DFT results

Calculations on interstitial C in diamond cubic Si (Fd-3m) (charge -1, spin 1/2, about Cs symmetry, nucleus: Si with 1 C at 1.81 Å and 3 Si at 2.32 to 2.44 Å, 2.71 Å from the atom with the most spin) with r2SCAN on HSE06 geometries (remark: the isotropic part lacks core polarization) yield a ²⁹Si Fermi contact term of -41.2 MHz and a ²⁹Si dipolar hyperfine coupling T (A∥ = a_iso + 2T) of -1.18 MHz.